PBEsol run on YC₆ (space group P6₃/mmc, No. 194) finished: density = 3.782 g/cm³, avg. NN distance r_NN = 1.609 Å, lattice parameter a = 4.326 Å, unit-cell edge length c = 8.723 Å, mean distance between the yttrium site and the 12 closest atoms = 2.614 Å
PBE run on Li₃Mg₅ (space group P3m1, No. 156) finished: DOS within ~0.2 eV of E_F = 0.418 states/eV per atom
PBEsol run on ordered Cd₀.₂₅Hg₀.₇₅Te (space group P4̄m2, No. 115), shear strain of +3% between the [100] and [001] directions finished: lowest Γ-point phonon frequency excluding acoustic modes (imaginary reported as negative) = 19.07 cm⁻¹
PBEsol run on InGaSc₂N₄ (space group P3m1, No. 156), P3m1 atomic arrangement with 10% mixed pairs finished: enthalpy of formation = -1.02 eV atom⁻¹
PBEsol run on LiScN₂I₂ (space group P2₁/c, No. 14) finished: lattice parameter a = 5.190 Å, b-axis lattice constant = 7.801 Å, unit-cell edge length c = 8.020 Å, density = 3.416 g/cm³, avg. NN distance r_NN = 2.113 Å, lattice angle β of the conventional cell = 92.36 degrees
MACE-MPA-0 (machine-learned potential) run on WTiSi₂ (space group Pmc2₁, No. 26), [001] axis strained uniaxially by +1% (remark: doubtful: it relaxed to a cell whose proportions differ from the given one's by over 8%) finished: volume per atom = 14.2 Å³/atom
PBEsol run on Cs2Pb2Cl3Br3 (space group Pmmm) finished: lattice parameter a = 5.589 Å, b-axis lattice constant = 5.895 Å, unit-cell edge length c = 11.51 Å, density = 4.495 g/cm³, avg. NN distance r_NN = 3.084 Å, shortest Cl–neighbor distance in the first coordination shell = 2.790 Å
SCAN run on cubic perovskite strontium cobaltite finished: DOS within ~0.2 eV of E_F = 0.618 states/eV per atom, spin polarization P close to the Fermi level = -67.86 %, maximum site-projected spin moment = 2.228 μ_B; vs lab value: ordered moment 2.1 μB (cubic perovskite, polycrystal, for Co, electrochemical synthesis)
PBEsol run on Hf₂ZrTiO₈ (space group P2/m, No. 10), [001] axis strained uniaxially by +0.5% finished: m_h* (harmonic average over directions) = 2.005 m_e, energy difference ΔE with respect to the unstrained lattice = 0.106 meV per atom, axial stress under uniaxial loading (tensile positive) = 0.675 GPa
HSE06@PBE run on La₂O₂Se (lanthanum oxyselenide) (space group P3̄m1, No. 164) finished: calculated direct band gap = 3.971 eV
PBE run on YGaAlN₃ (space group Cm, No. 8) finished: volume per atom = 13.1 Å³/atom
PBE run on TaWC₂ (space group P3m1, No. 156), [11̄00] axis strained uniaxially by -1.2% (remark: doubtful) finished: energy difference ΔE with respect to the unstrained lattice = 0.824 meV per atom
PW91 run on cubic indium(III) phosphide (space group F4̄3m, No. 216) finished: electron band mass = 0.04 m_e; vs lab value: electron mass 0.079 m_e (band edge)
r2SCAN run on HfRh3 (space group Pm-3m), at 8 GPa finished: calculated VBM–CBM gap = 0.00 eV; vs lab value: HfRh3 (Cu3Au type, Pm-3m) at ambient pressure: band gap 0 eV (a metal, no gap)
rev-vdW-DF2 run on CrVSe₂Te₂ (space group P6̄m2, No. 187), (0001) in-plane biaxial strain of +1.5% finished: out-of-plane strain ε_⊥ for the (0001) orientation = -1.303 %
PBE run on BaSrTi₂O₆ (BST50) (space group I4mm, No. 107), (001) biaxial strain, ε_∥ = +2.4%, ε_⊥ = 0 finished: calculated VBM–CBM gap = 1.72 eV; vs lab value: Ba0.5Sr0.5TiO3 (alloy, Pm-3m): optical gap 3.2 eV (film, spin-coated at 8000 rpm on Si(100), annealed 850 C, reflectance Tauc plot)
GFN1-xTB (tight binding) run on cubic dititanium carbide, (110) in-plane biaxial strain of +1.6% finished: volume per atom = 12.9 Å³/atom
PET-OMat-S (machine-learned potential) run on ordered VGe₀.₂₅Si₁.₇₅ (space group C2, No. 5) finished: volume per atom = 13.1 Å³/atom
rev-vdW-DF2 run on Ge₂SbGaTe₅ (space group P3m1, No. 156), (0001) biaxial strain, ε_∥ = -2.4%, ε_⊥ = 0 finished: mean in-plane normal stress in the tension-positive convention = -2.675 GPa
MACE-MPA-0 (machine-learned potential) run on La₂ScInO₆ (space group P2₁/c, No. 14), (001) in-plane biaxial strain of +2.4% finished: volume per atom = 14.3 Å³/atom
LDA run on willemite-II silicon nitride, under 4 GPa pressure finished: one-third of the trace of the high-frequency dielectric tensor = 4.667; vs lab value: Si3N4 (amorphous) at ambient pressure: electronic permittivity 4.2
PET-OMAD-S (machine-learned potential) run on GeSiN2O (space group Cc), +3% biaxial strain in the (001) plane finished: volume per atom = 13.5 Å³/atom
PBEsol run on Sr₂SnTiO₆ (space group I4/m, No. 87) (remark: without LO-TO splitting) finished: top zone-centre optical mode = 784 cm⁻¹
rev-vdW-DF2 run on ordered Sn₀.₅Si₁.₅C₃ (space group R3m, No. 160), with the lattice vectors of GeSi₃C₆ finished: DOS within ~0.2 eV of E_F = 0.235 states/eV per atom
PBE+D4 run on Cd2SSe (space group P3m1), +0.5% biaxial strain in the (0001) plane finished: volume per atom = 27.2 Å³/atom
PBE run on wurtzite gallium(III) nitride (space group P6₃mc, No. 186), (0001) in-plane biaxial strain of +2% finished: electron band mass = 0.14 m_e; vs lab value: unstrained GaN (wurtzite, P63mc): electron mass 0.2 m_e (at band edge)
PBEsol run on Sc3InGa2N6 (space group C2/m), C2/m order with 53% unlike pairs finished: ΔE vs. C2 order = -0.844 meV per atom
SevenNet-0 (machine-learned potential) run on ScRuCd2 (space group Fm-3m) finished: lowest Γ-point phonon frequency excluding acoustic modes (imaginary reported as negative) = 42.16 cm⁻¹
PW91 run on Ru₂B₃ (space group P6₃/mmc, No. 194) finished: DOS within ~0.2 eV of E_F = 0.209 states/eV per atom
PBE0@PBE run on Sb₂Ge₃O₉, free-standing 2D crystal, +1% in-plane uniaxial strain perpendicular to the shortest lattice vector finished: calculated direct band gap = 6.379 eV
SevenNet-0 (machine-learned potential) run on Pb₃CdSn₂Se₆ (space group Cmmm, No. 65) (remark: without LO-TO splitting) finished: top zone-centre optical mode = 136 cm⁻¹
LDA run on Pb₃HfTi₂O₉ (space group Pm, No. 6) finished: calculated direct band gap = 2.160 eV